Computed values

CrSi₂ (chromium disilicide) (Fm3̄m, cubic) by r²SCAN => magnetic moment 1.05 μB/atom
Mn4Zr2Si5 (Ibam) by GGA-PBE => magnetic moment 0.00 μB/atom